Computed values

AuSn2 [Pbca], Au 4f core level, reference: gold, in space group 225 by r2SCAN meta-GGA -> Fermi-level-referenced binding energy (BE) 84.99 eV, core-level shift 0.99 eV, initial-state contribution to the core-level shift 1.02 eV, final-state screening contribution to the chemical shift -0.03 eV
cubic perovskite SrNbO3, Sr 3d5/2 core-level photoemission by HSE06 hybrid DFT -> Fermi-level-referenced binding energy (BE) 134.19 eV
Nb4 O6 Sr1 [P4/mmm], O 1s core-level photoemission, reference: IrO2, in space group 136 by r2SCAN meta-GGA -> Fermi-level-referenced binding energy (BE) 531.16 eV, core-level shift 1.16 eV, initial-state contribution to the core-level shift 0.53 eV, final-state screening contribution to the chemical shift 0.63 eV
gamma′-Fe3PdN, Fe 2p core-level photoemission, reference: LaFePO, in space group 129 by r2SCAN meta-GGA -> Fermi-level-referenced binding energy (BE) 707.32 eV, core-level shift 0.52 eV, initial-state contribution to the core-level shift 0.83 eV, final-state screening contribution to the chemical shift -0.31 eV
TiNiPtZn [I-4m2], Ni 2p core level, reference: NiAl, in space group 221 by r2SCAN meta-GGA -> Fermi-level-referenced binding energy (BE) 852.69 eV, core-level shift -0.11 eV, initial-state contribution to the core-level shift 0.19 eV, final-state screening contribution to the chemical shift -0.31 eV
Ti7MoN8 [Fm-3m], Mo 3d core level, reference: molybdenum, in space group 229 by r2SCAN meta-GGA -> Fermi-level-referenced binding energy (BE) 228.38 eV, core-level shift 0.48 eV, initial-state contribution to the core-level shift 0.82 eV, final-state screening contribution to the chemical shift -0.34 eV
face-centered cubic nickel, Ni 2p core-level photoemission, reference: NiAl, in space group 221 by r2SCAN meta-GGA -> Fermi-level-referenced binding energy (BE) 852.20 eV, core-level shift -0.60 eV, initial-state contribution to the core-level shift 0.21 eV, final-state screening contribution to the chemical shift -0.81 eV
L10 iron palladium, Fe 2p core-level photoemission, reference: LaFePO, in space group 129 by r2SCAN meta-GGA -> Fermi-level-referenced binding energy (BE) 707.36 eV, core-level shift 0.56 eV, initial-state contribution to the core-level shift 0.69 eV, final-state screening contribution to the chemical shift -0.13 eV
Cu3Au-type VIr3, V 2p core-level photoemission, reference: vanadium, in space group 229 by r2SCAN meta-GGA -> Fermi-level-referenced binding energy (BE) 513.58 eV, core-level shift 1.48 eV, initial-state contribution to the core-level shift 1.59 eV, final-state screening contribution to the chemical shift -0.11 eV
Hg5 S1 Te4 [R3m], Hg 4f core-level photoemission, reference: mercury, in space group 166 by r2SCAN meta-GGA -> Fermi-level-referenced binding energy (BE) 99.94 eV, core-level shift 0.04 eV, initial-state contribution to the core-level shift -0.28 eV, final-state screening contribution to the chemical shift 0.32 eV
mayenite electride (Ca6Al7O16), O 1s core-level photoemission, reference: IrO2, in space group 136 by r2SCAN meta-GGA -> Fermi-level-referenced binding energy (BE) 532.05 eV, core-level shift 2.05 eV, initial-state contribution to the core-level shift 0.49 eV, final-state screening contribution to the chemical shift 1.56 eV
Fe1 Ge1 Mn1 [P-3m1], Fe 2p core-level photoemission, reference: LaFePO, in space group 129 by r2SCAN meta-GGA -> Fermi-level-referenced binding energy (BE) 706.99 eV, core-level shift 0.19 eV, initial-state contribution to the core-level shift 0.09 eV, final-state screening contribution to the chemical shift 0.10 eV
Ir3 Ni1 [I4/mmm], Ni 2p core-level photoemission, reference: NiAl, in space group 221 by r2SCAN meta-GGA -> Fermi-level-referenced binding energy (BE) 852.20 eV, core-level shift -0.60 eV, initial-state contribution to the core-level shift 0.11 eV, final-state screening contribution to the chemical shift -0.71 eV
fluorite-type AuIn2, Au 4f core-level photoemission, reference: gold, in space group 225 by r2SCAN meta-GGA -> Fermi-level-referenced binding energy (BE) 85.23 eV, core-level shift 1.23 eV, initial-state contribution to the core-level shift 1.09 eV, final-state screening contribution to the chemical shift 0.15 eV
manganese tetraboride (MnB4) [Immm], Mn 2p core-level photoemission, reference: ferromagnetic MnP, in space group 62 by r2SCAN meta-GGA -> Fermi-level-referenced binding energy (BE) 639.25 eV, core-level shift 0.55 eV, initial-state contribution to the core-level shift 0.26 eV, final-state screening contribution to the chemical shift 0.28 eV
Ni1 Pd1 Si2 [P21/m], Ni 2p core-level photoemission, reference: NiAl, in space group 221 by r2SCAN meta-GGA -> Fermi-level-referenced binding energy (BE) 853.42 eV, core-level shift 0.62 eV, initial-state contribution to the core-level shift 0.69 eV, final-state screening contribution to the chemical shift -0.07 eV